Calculated properties

When WCl<sub>5</sub> over fluorinated m-HfO<sub>2</sub>(001) (7.6 F_br per nm²) (coverage 0.95 per nm², intact) is calculated with HSE06-D3//r2SCAN+rVV10 (remark: not checked against measurements; one of several forms of this termination; the surface is metastable, as it has a lower form), the adsorption energy, defined as E(adsorbate/surface) − E(surface) − E(free adsorbate) is -2.03 eV.

When a C atom (bonded to 3 H and Al; one of 2 alike) of intact adsorbed AlMe2(OiPr) on amorphous SiO<sub>2</sub> surface with OH at an areal density of 4.1 nm⁻² (coverage 0.69 per nm²) is calculated with HSE06 ΔSCF on r2SCAN+rVV10 geometries (remark: not checked against measurements; one small patch, and a learned potential made the glass; the surface is metastable, as it has a lower form; at best metastable, as a reacted form is lower), the C 1s XPS chemical shift vs. gas-phase DMAI (its C bonded to 3 H and Al) is -0.64 eV.

We ran RPBE on Ni on Rh's site next to a vacancy of Rh in Rh (Fm-3m) (in the lowest form on its migration path) (remark: the same calculation in PBEsol missed its lab check) and found that its minimum principal component of the elastic dipole tensor (positive = expansive) is -11.4 eV, its intermediate eigenvalue of the elastic dipole tensor (positive for lattice expansion) is -11.3 eV and its largest eigenvalue of the defect force-dipole tensor (positive when the defect expands the lattice) is -9.7 eV.

We ran LC-ωPBE-D3(BJ)/SMD//B3LYP-D4 on the splitting of the germanium–hydrogen bond of GeH(SiH<sub>3</sub>)(OH)–H (a cluster mimicking SiGe) by HF dissolved in water (3 further explicit waters, etchant at 1 mol/L, associative path) (remark: this method missed its lab check; ωB97M-V's barriers for Ge and SiGe are far above those from measured etch rates) and found that its maximum Gibbs energy rise from the reactants or any minimum to a later transition state at 25 °C is 130.8 kJ/mol and its per-bond log10 TST rate (rate in s⁻¹) for 1 M etchant at T = 25 °C is -10.1.

We ran HSE06 on oxygen vacancy in amorphous indium–zinc oxide (In:Zn atomic ratio 1:1) (162-atom sample no. 5) (remark: a learned potential made the glass; not checked against measurements; corrected for the glass's own relaxation) and found that its long-range migration enthalpy E<sub>m</sub> from the ground-state site, q = +2 is 1.18 eV.

We ran ωB97X-D3(BJ) on gaseous BF3(OH2)⁻ (doublet, in loosely held pieces, anion of: aquatrifluoroboron) and found that its closest B-F distance is 1.410 Å and its B–O distance is 1.458 Å.

When lanthanum- and scandium-doped Pca2_1 Hf<sub>0.5</sub>Zr<sub>0.5</sub>O<sub>2</sub> with the two dopants on 6.25% and 6.25% of the cation sites respectively and 3.12% of the O sites vacant for charge compensation (stress-free, one quasi-random Hf14Zr14La2Sc2O62 cell) is calculated with r2SCAN+rVV10 (remark: the polar phase is strongly distorted), the effective coordination number around La is 7.5, the average bond distance of La to its bonded neighbors is 2.435 Å, the effective coordination number around Hf is 6.6, the average bond distance of Hf to its bonded neighbors is 2.130 Å, the effective coordination number around Zr is 6.5 and the average bond distance of Zr to its bonded neighbors is 2.138 Å.

We ran DD-PBE0 on (O<sub>2</sub>)_i in low-density a-InGaZnO<sub>4</sub> (ρ = 5.24 g cm⁻³) (at a site beside a void where it rests at charge 0 as a triplet O2 molecule, with O bonded to no metal, and O bonded to no metal, Fermi level at the conduction band minimum, against O2 gas) (remark: a learned potential made the glass; not checked against measurements, and a related check on crystals missed; without dispersion; one site in one model; includes a lasting rearrangement of the glass) and found that its defect formation energy, q = -1 is -1.00 eV and its defect formation energy, q = -2 is -1.67 eV.

When a substrate-free alpha-Al<sub>2</sub>O<sub>3</sub> film (R-3c corundum) with (11-20) orientation and 6 layers of cations (indexed on a 4.8 × 4.8 × 13.0 Å cell, with 2 × (O replaced by 2 F) on each face per 36 Å² cell) is calculated with r2SCAN on r2SCAN+rVV10 geometries (remark: not checked against measurements), the surface energy per unit area (mean of both faces, relative to the crystal and free HF and H2O at 0 K) is -0.1 J/m², the energy relative to the bulk α (corundum, R-3c) phase and free HF and H2O at 0 K is -18.2 meV per cation, the surface reaction energy for HF on the bare film, per O swapped for 2 F with H<sub>2</sub>O eliminated (negative if downhill) is -2.650 eV and the magnitude of the vacuum potential step across the slab is 0.00 eV.

When (100) cleavage through a layer of substitutional Sn on Cu sites in Cu (Fm-3m, #225) (3.92 Sn per nm² or 1 per 4 primitive cells of the plane, neutral cell, cut between atomic planes 1.79 Å apart, with Sn on the relaxed surface after cleaving) is calculated with r2SCAN, the Sn Bader charge is 0.24 e, the nearest Sn–Cu separation is 2.583 Å and the height of tin relative to the outermost substrate atom is 0.54 Å.

We ran HSE06 on alpha-MoB (r2SCAN structure) and found that its ballistic-limit conductance per cross-sectional area, current crossing the (001) plane is 0.575 ×10¹⁵ S/m², its ballistic-limit conductance per cross-sectional area, current crossing the (100) plane is 0.770 ×10¹⁵ S/m², its ballistic-limit conductance per cross-sectional area, current crossing the (110) plane is 0.755 ×10¹⁵ S/m², its ballistic-limit conductance per cross-sectional area, current crossing the (101) plane is 0.768 ×10¹⁵ S/m² and its ballistic-limit conductance per cross-sectional area, current crossing the (111) plane is 0.752 ×10¹⁵ S/m².

We ran HSE06 ΔSCF on r2SCAN geometries on an O atom (of a hydroxyl; neighbours Ga at 1.84 Å (which has 4 O), In at 2.20 Å (6 O); H at 0.967 Å; 0.97 Å from the defect) at interstitial H (charge -1; as a hydroxyl; nearest metals Ga at 2.5 Å, Zn at 2.7 Å, In at 2.7 Å, Zn at 3.1 Å and In at 3.2 Å) in non-crystalline In–Ga–Zn oxide with [In]:[Ga]:[Zn] = 4:1:1 (remark: a learned potential made the glass; it may ionize in a larger cell; metals trap two of the electrons, and in HSE06 such forms are almost never as stable as charge +1; without the cell's charged background, about 0.2 eV higher per unit of positive charge) and found that its O 1s core-level shift (CLS) from the mean O binding energy in the pristine film is 2.01 eV.

When a surface Mo atom (bonded to 10 Mo, and to Ru of the adsorbate; level with the adsorbate-free surface's top heavy atom; one of 2 alike) beside intact adsorbed RuCp2 on adsorbate-free Mo(110) (coverage 0.89 per nm²) is calculated with r2SCAN ΔSCF on r2SCAN+rVV10 geometries (remark: its lab check passed, but had no case like this; partly dissociated, with a bond stretched by over 18%), the Mo 3d5/2 BE (vs. E<sub>F</sub>, one-point calibration to experiment) is 227.86 eV, the Mo 3d5/2 binding energy shift relative to the substrate peak is -0.04 eV, the Mo 3d5/2 initial-state shift vs. the substrate line is -0.02 eV and the core-hole screening contribution to the Mo 3d5/2 BE shift relative to the substrate signal is -0.02 eV.

We ran DD-RSH-CAM on a Mo<sub>i</sub> center in c-In<sub>2</sub>O<sub>3</sub> (remark: a lower state may be missing; this method missed its lab check on levels) and found that its emission linewidth at 300 K for electron capture by the +5 charge state is 0.69 eV.

We ran PBE0-D3(BJ)//ωB97X-D3(BJ) on the pre-reactive complex in the gas-phase reaction of MoOCl<sub>4</sub> with HOSiH<sub>2</sub>OSiH<sub>2</sub>OH to give MoO(OSiH<sub>2</sub>OSiH<sub>2</sub>OH)Cl<sub>3</sub> and HCl (singlet; second reactant: a molecular model of a pair of neighbouring silanols; surface modeled: silica) (remark: not checked against measurements) and found that its relative enthalpy at 298 K (vs. separated reactants) is -64.4 kJ/mol.

When the transformation of HBr plus GaCl<sub>2</sub>(PH<sub>2</sub>)(H<sub>2</sub>O) into PH<sub>3</sub> plus GaBrCl<sub>2</sub>(H<sub>2</sub>O) under aqueous conditions (undissociated molecules at 1 mol/L in pure water, no explicit solvent) is calculated with LC-ωPBE-D3(BJ)/SMD//B3LYP-D4 (remark: checked against only a few measurements), the G(products) − G(reactants) at 25 °C is -73.7 kJ/mol.